We ran r2SCAN+rVV10 on a single Cu adatom at an A step (with a square microfacet), with Si in every second site of its edge, of Cu(111) (remark: the added element's arrangement is assumed) and found that its ΔE(terrace → step foot) is -0.755 eV. We ran PBEsol on a single Al adatom at an A step (with a square microfacet) of Pt(111) and found that its ΔE(terrace → step foot) is -1.228 eV. When a single Ir adatom at a B-type step on Ir(111) with 50% Ni in the edge row, at every other site is calculated with r2SCAN+rVV10 (remark: the adatom is metastable, as it's lower once it enters or rearranges the surface; the slab's magnetism may be an artefact; the added element's arrangement is assumed), the ΔE(terrace → step foot) is -0.992 eV. When a single Co adatom at a square-microfacet (A-type) step on the Al(111) surface is calculated with r2SCAN+rVV10 (remark: the adatom is metastable, as it's lower once it enters or rearranges the surface), the ΔE(terrace → step foot) is -1.332 eV. When a single rhodium adatom at the B-type step edge, with its triangular microfacet, on ruthenium (0001) is calculated with PBEsol, the ΔE(terrace → step foot) is -0.768 eV. When a single Ir adatom at a square-microfacet (A-type) step on the Rh(111) surface is calculated with RPBE (remark: the adatom is metastable, as it's lower once it enters or rearranges the surface), the ΔE(terrace → step foot) is -1.224 eV. We ran RPBE on a lone Al adatom at a step of Mo(110) whose edge runs along a close-packed row and found that its ΔE(terrace → step foot) is -0.752 eV. When a single ruthenium adatom at the B-type step edge, with its triangular microfacet, on cobalt (0001) is calculated with RPBE, the ΔE(terrace → step foot) is -0.705 eV. When a lone Au adatom at an A-type step edge on the Au(111) surface is calculated with PBEsol, the ΔE(terrace → step foot) is -0.760 eV.